First-principles data

The reaction O-H* + GaCl3 → O-GaCl2* + HCl at a full inhibitor layer of (dimethylamino)trimethylsilane (bound by SiMe3(NMe2) + H* → SiC3H9* + C2H7N; 2.5 per nm²) on amorphous HfO₂ film surface with an areal OH density of 6.7/nm² (surface cell area 1.19 nm², p = 10 Pa) was studied in transition-state theory on rev-vdW-DF2//r²SCAN+rVV10 (remark: not checked against measurements; from a constrained structure, not a true saddle; one patch of a glass that a learned potential made; the top may be a constrained point on the way into the layer; with estimated vibrations), where its common logarithm of the net per-site reaction rate in s⁻¹ at 150 °C, competition from other reactions ignored equals -3.9, its common logarithm of the net per-site reaction rate in s⁻¹ at 250 °C, competition from other reactions ignored equals -0.8 and its common logarithm of the net per-site reaction rate in s⁻¹ at 350 °C, competition from other reactions ignored equals -0.3.
The reaction O-H* + Ru(tmm)(CO)3 → O-Ru(CO)3(tmm·H)* (Ru(tmm)(CO)3 = tricarbonyl(trimethylenemethane)ruthenium) at a full inhibitor layer of (3-aminopropyl)triethoxysilane (bound by APTES + H* → SiC7H18NO2* + C2H6O; 0.7 per nm²) on methylated amorphous SiO₂ with 2.8 × 10¹⁴ Si-CH₃/cm² and 1.4 × 10¹⁴ OH/cm² (SiOCH model) (surface cell area 1.45 nm², p = 10 Pa) was studied in transition-state theory on rev-vdW-DF2//r²SCAN+rVV10 (remark: not checked against measurements; one patch of a glass that a learned potential made; the product can fall back, so it assumes a further step that takes 1 s; the slab may have a lower form; with estimated vibrations), where its common logarithm of the net per-site reaction rate in s⁻¹ at 150 °C, competition from other reactions ignored equals -15.8, its common logarithm of the net per-site reaction rate in s⁻¹ at 250 °C, competition from other reactions ignored equals -15.4 and its common logarithm of the net per-site reaction rate in s⁻¹ at 350 °C, competition from other reactions ignored equals -15.2.
Within transition-state theory on r²SCAN+rVV10, tricarbonyl(trimethylenemethane)ruthenium adsorbed on a full inhibitor layer of pinacolborane (bound by HBpin → BC6H12O2* + ½ H2; 2.5 per nm²), less one molecule per cell, on clean Ru(0001) (simulation cell cross-section 1.57 nm²) (remark: not checked against measurements; with estimated vibrations) is found to have an Arrhenius E_a for molecular desorption at 250 °C of 4.11 eV, a log10 of the frequency factor for molecular desorption in s⁻¹ at 250 °C of 18.2, a log10 of the rate constant for non-dissociative desorption in s⁻¹ at 150 °C of -30.8, a log10 of the rate constant for non-dissociative desorption in s⁻¹ at 250 °C of -21.4 and a log10 of the rate constant for non-dissociative desorption in s⁻¹ at 350 °C of -15.1.
Within transition-state theory on r²SCAN+rVV10, the reaction C11H26NSi* → C8H17* + C3H9NSi* at a full inhibitor layer of (dimethylamino)dimethyl(octyl)silane (bound by SiMe2(nOct)(NMe2) → SiC11H26N* + CH3*; 1.3 per nm²) on clean W(110) (simulation cell cross-section 1.48 nm²) (remark: this method missed its lab check on layers' densities and losses; an unconfirmed saddle; faster ways of decomposing weren't searched; the product can fall back, so it assumes a further step that takes 1 s; the products may lie far above their lowest places; the saddle may be that of another motion; with estimated vibrations) is found to have a common logarithm of the net per-site reaction rate in s⁻¹ at 150 °C, competition from other reactions ignored of 1.7, a common logarithm of the net per-site reaction rate in s⁻¹ at 250 °C, competition from other reactions ignored of 1.3, a common logarithm of the net per-site reaction rate in s⁻¹ at 350 °C, competition from other reactions ignored of 1.1 and a common logarithm of the net per-site reaction rate in s⁻¹ at 450 °C, competition from other reactions ignored of 1.0.